Within PBEsol, tetragonal Rh$_{3}$Cu (space group I4/mmm) is found to have a density of states within about 0.4 eV of the Fermi level of 1.196 states/eV per atom.
A Ge substitutional on Al in hexagonal LaGaAl (space group P6$_{3}$/mmc) (on 1 of 8 sublattice sites) was studied in PBEsol, where its density of states within about 0.4 eV of the Fermi level equals 0.620 states/eV per atom.
Within HSE06, a P substitutional on C in hexagonal Nb$_{4}$C$_{2}$SiGe (space group P$\bar{6}$m2) (on 1 of 8 sublattice sites) is found to have a density of states within about 0.4 eV of the Fermi level of 0.297 states/eV per atom.
Within r2SCAN, a Sc substitutional on Ca in rhombohedral CaCu$_{3}$S$_{3}$ (space group R$\bar{3}$) (on 1 of 8 sublattice sites) is found to have a density of states within about 0.4 eV of the Fermi level of 0.613 states/eV per atom.
Within PBEsol, orthorhombic Mo$_{8}$Co$_{3}$Ir$_{5}$ (space group Fmm2) is found to have a density of states within about 0.4 eV of the Fermi level of 0.826 states/eV per atom and an energy of mixing from MoIr and MoCo in the Pmma structure of 13.97 meV/atom.
Within HSE06+D3(BJ), a neutral W-on-Se antisite (site 3 of 4) in Nb2WMoSe8 (space group P-6m2) (36-atom cell) is found to have a density of states within about 0.4 eV of the Fermi level of 0.260 states/eV per atom.
A Pd substitutional on Cu (site 1 of 2) in luzonite Cu$_{3}$AsS$_{4}$ (on 1 of 15 sublattice sites) was studied in PBEsol, where its density of states within about 0.4 eV of the Fermi level equals 0.321 states/eV per atom.
A neutral Pd vacancy in ZrPdSb (space group Pnma) (24-atom cell) was studied in HSE06, where its density of states within about 0.4 eV of the Fermi level equals 0.382 states/eV per atom.
Within r2SCAN, a neutral Hf vacancy in HfTiMnRh (space group P4mm) (32-atom cell) is found to have a density of states within about 0.4 eV of the Fermi level of 0.453 states/eV per atom, a spin polarisation near the Fermi level of -36.83 %, a net spin moment of the cell of 2.937 μB and a largest spin moment on one atom of 1.325 μB.
Within HISS, a neutral Mg interstitial in Mg2ZnGa9 (space group P4/mmm) (24-atom cell) is found to have a density of states within about 0.4 eV of the Fermi level of 0.253 states/eV per atom.
Within OFR2, an In substitutional on Mg (next to 8 Mg and 4 Sc) in tetragonal Mg$_{5}$Sc$_{4}$ (space group I4/mmm) (10% In-doped) is found to have a density of states within about 0.4 eV of the Fermi level of 0.943 states/eV per atom.
Within PBEsol, monoclinic Ba$_{3}$Pd$_{7}$In$_{2}$ (space group C2/m) is found to have a density of states within about 0.4 eV of the Fermi level of 0.435 states/eV per atom.
Ca8PN4 (space group F-43m) was studied in r2SCAN+rVV10 (remark: doubtful: the average over energy may be far from the value at the Fermi level itself, and can even change the other way), where its density of states within about 0.4 eV of the Fermi level equals 0.197 states/eV per atom.
Within r2SCAN, a neutral Ge vacancy in trigonal Y$_{3}$ZnGa$_{3}$Ge$_{2}$ (space group P31m) (supercell of 27 atoms) is found to have a density of states within about 0.4 eV of the Fermi level of 0.399 states/eV per atom.
A Zn substitutional on Fe (site 2 of 5) in trigonal Fe$_{5}$Co (space group P$\bar{3}$m1) (10% Zn-doped) was studied in HSE06 (remark: doubtful: the cells may be in different spin or electronic states, so their differences needn't come from the stated change), where its density of states within about 0.4 eV of the Fermi level equals 0.506 states/eV per atom.
A neutral Ge vacancy in Nb5BGe3 (space group P63/mcm) (36-atom cell) was studied in r2SCAN, where its density of states within about 0.4 eV of the Fermi level equals 0.469 states/eV per atom.